Formula & Space group & Method & Remark & net magnetization [μB per atom] \\
\hline
Ba2Sc2O5 & Ima2, No. 46 & r2SCAN+rVV10 & - & 0.0 \\
LaRh3PtB & P6/mmm, No. 191 & r²SCAN & - & 0.0 \\
rock-salt strontium monotelluride & - & r2SCAN+rVV10 & - & 0.0 \\
Sc4PS3 & Pm-3m & r²SCAN & - & 0.0 \\
GeSi3 & P-4m2, No. 115 & r²SCAN & - & 0.0 \\
LaRh3Si2 & Imma & r²SCAN & - & 0.0 \\
Eu3Ir4Ge4 & I-43m, No. 217 & r²SCAN & the magnetic order is undecided & 0.0 \\
Ti5In4Ga & P4/mmm, No. 123 & r²SCAN & - & 0.0 \\
Na3BP2 & P2_1/c, No. 14 & r2SCAN+rVV10 & - & 0.0 \\
In2Te2Se & R-3m, No. 166 & r2SCAN+rVV10 & - & 0.0 \\
Sc3Fe7B2 & R-3m, No. 166 & r²SCAN & - & 1.1 \\
CdZn2O3 & Cmc2_1, No. 36 & HSE06 & - & 0.0 \\
Cu3SbTe4 & I-42m, No. 121 & r2SCAN+rVV10 & - & 0.0 \\
Lu2Co2Cl & P6_3/mmc, No. 194 & r²SCAN & the magnetic order is undecided & 0.6 \\
CuMg2InSe4 & Cm, No. 8 & r²SCAN & - & 0.0 \\
Nb4GaC2 & Cmcm, No. 63 & r²SCAN & - & 0.0 \\